Simulation summary

| compound | space group | system | theory | remark | result |
|---|---|---|---|---|---|
| In8SnPb | C2/m | -0.8% biaxial strain in the (010) plane | PBEsol | doubtful: the k-mesh, or the interpolation on it, may be too coarse | E(ε) − E(0) 0.560 meV per atom |
| tetragonal GaZn2AgSe4 | I-42m | uniaxially strained by +2.4% along [110], zero transverse strain | Hartree-Fock | - | E(ε) − E(0) 4.024 meV per atom; longitudinal stress in uniaxial tension (+) or compression (−) 2.008 GPa |
| hexagonal ScRbTe2 | P6_3/mmc | (0001)-plane biaxial strain: +1.6% | r2SCAN | - | E(ε) − E(0) 3.510 meV per atom; average of the two in-plane principal stresses (tension taken as positive) 1.003 GPa |
| monoclinic HgSn2Pb2S5 | Cm | (010)-plane biaxial strain: -0.75% | MACE-MPA-0 (machine-learned potential) | - | E(ε) − E(0) 0.715 meV per atom; average of the two in-plane principal stresses (tension taken as positive) -0.585 GPa |
| tetragonal CdHgC4N4S4 | I-4 | -1.5% strain applied along the [100] axis | PBEsol | doubtful: the cell isn't fully relaxed | E(ε) − E(0) 0.254 meV per atom; longitudinal stress in uniaxial tension (+) or compression (−) -0.233 GPa |
| NbPtGa | F-43m | +2% uniaxial strain along [001], other dimensions held | LDA | - | E(ε) − E(0) 5.327 meV per atom; longitudinal stress in uniaxial tension (+) or compression (−) 4.936 GPa |
| chalcopyrite silver aluminium sulfide | - | (001) in-plane biaxial strain of +2.4%, no out-of-plane cell relaxation | PET-OMAD-S (machine-learned potential) | - | E(ε) − E(0) 10.84 meV per atom; average of the two in-plane principal stresses (tension taken as positive) 3.262 GPa |
| orthorhombic silicon carbide (SiC) | Imm2 | (001)-plane biaxial strain: -1.5% | PET-OMat-S+D3(BJ) (machine-learned potential) | - | E(ε) − E(0) 8.196 meV per atom; average of the two in-plane principal stresses (tension taken as positive) -7.631 GPa |
| monoclinic AlIn3Sb3As | Cm | -1.5% strain applied along the [100] axis | r2SCAN | - | E(ε) − E(0) 1.597 meV per atom; longitudinal stress in uniaxial tension (+) or compression (−) -1.083 GPa |
| In3Ga2P4Sb | R3m | -0.8% biaxial strain in the (0001) plane | r2SCAN | - | E(ε) − E(0) 1.402 meV per atom; average of the two in-plane principal stresses (tension taken as positive) -1.127 GPa |
| trigonal AlBN2 | P3m1 | (0001)-plane biaxial strain: +0.5% | PET-MAD-S 1.6 (machine-learned potential) | - | E(ε) − E(0) 0.741 meV per atom; average of the two in-plane principal stresses (tension taken as positive) 2.862 GPa |
| tetragonal magnesium indium selenide (MgIn2Se4) | I-42m | (110)-plane biaxial strain: +0.8% | PET-MAD-S 1.6 (machine-learned potential) | - | E(ε) − E(0) 0.782 meV per atom; average of the two in-plane principal stresses (tension taken as positive) 0.547 GPa |
| orthorhombic PtCs2Cl2Br2 | Pmm2 | (001)-plane biaxial strain: -1% | PET-OMAD-S (machine-learned potential) | - | E(ε) − E(0) 0.544 meV per atom; average of the two in-plane principal stresses (tension taken as positive) -0.233 GPa |
| hexagonal Al4MgSr | P6/mmm | uniaxially strained by +2% along [11-20], zero transverse strain | PBEsol | doubtful: the k-mesh, or the interpolation on it, may be too coarse | E(ε) − E(0) 2.130 meV per atom; longitudinal stress in uniaxial tension (+) or compression (−) 1.713 GPa |
| rock-salt sodium bromide | Fm-3m | +2.25% [110]/[001] shear strain | r²SCAN+D3(BJ)-ATM | - | E(ε) − E(0) 0.449 meV per atom; σ_shear 0.249 GPa |
| orthorhombic CdMg3O4 | Pmmm | -0.75% strain applied along the [100] axis | PBEsol+D3 | - | E(ε) − E(0) 0.492 meV per atom; longitudinal stress in uniaxial tension (+) or compression (−) -2.060 GPa |
| trigonal Sn3Hf2S10 | P-3m1 | +5.4% [11-20]/[0001] shear strain | rVV10 | - | E(ε) − E(0) 1.985 meV per atom; σ_shear 0.502 GPa |
| trigonal SnSi7 | P3m1 | -1.6% strain applied along the [1-100] axis | CHGNet 0.3.0 (machine-learned potential) | - | E(ε) − E(0) 0.768 meV per atom; longitudinal stress in uniaxial tension (+) or compression (−) -0.797 GPa |
| orthorhombic IrAsTe | Pmn2_1 | (100) in-plane biaxial strain of +2%, no out-of-plane cell relaxation | SCAN+rVV10 | - | E(ε) − E(0) 17.71 meV per atom; average of the two in-plane principal stresses (tension taken as positive) 6.783 GPa |
| SiGe | Pmma | +3% biaxial strain in the (010) plane | r2SCAN | - | E(ε) − E(0) 22.19 meV per atom; average of the two in-plane principal stresses (tension taken as positive) 5.435 GPa |
| tetragonal Rb2AsOF5 | I4mm | (110)-plane biaxial strain: -1% | SevenNet-l3i5 (machine-learned potential) | - | E(ε) − E(0) 0.279 meV per atom; average of the two in-plane principal stresses (tension taken as positive) -0.237 GPa |
| ilmenite-type nickel(II) titanate | - | +4.5% strain applied along the [1-100] axis | PET-OMat-S (machine-learned potential) | not the ground state | E(ε) − E(0) 13.86 meV per atom; longitudinal stress in uniaxial tension (+) or compression (−) 9.563 GPa |
| rhombohedral barium bismuthate | R-3 | -0.8% strain applied along the [0001] axis | optB88-vdW | - | E(ε) − E(0) 0.431 meV per atom; longitudinal stress in uniaxial tension (+) or compression (−) -1.038 GPa |
| tetragonal Ga4NP2As | I-42m | +1.8% [110]/[001] shear strain | GFN1-xTB (tight binding) | - | E(ε) − E(0) 1.028 meV per atom; σ_shear 0.915 GPa |